First-principles data

Within r2SCAN + T-matrix and Boltzmann transport, an antimony atom occupying a zinc lattice site (Sb_Zn) in IGZO in R3m, No. 160 (ordered structure, charge state +2, 1 unpaired electron, free-carrier scattering neglected, defect concentration 1 × 10²⁰ cm⁻³, 300 K, RTA) (remark: this method missed its lab check on dopants that give free carriers; the defect's scattering is probably a little low; leaves out scattering by the defect's spin or reorientation; the real, disordered material conducts heat much less well) is found to have a frequency up to which the spectral thermal conductivity integrates to 50% of κ_lat of 2.1 THz and a phonon MFP at 50% thermal conductivity accumulation of 51 nm.
A copper–carbon defect pair (Cu_i–C_O) in α-aluminum(III) oxide (charge 0, spin 1/2, about C1 symmetry, nucleus: Cu with 1 C at 1.91 Å, 5 O at 2.04 to 2.10 Å and 2 Al at 2.21 to 2.23 Å, part of the defect and with the most spin) was studied in HSE06, where its net unpaired spin inside the atomic Voronoi polyhedron equals 0.410 electrons, its local s-channel spin population (PAW-sphere projection) equals 0.026 electrons, its Np↑ − Np↓ in the atom's PAW sphere equals 0.016 electrons and its d contribution to the site's PAW-sphere spin magnetisation equals 0.354 electrons.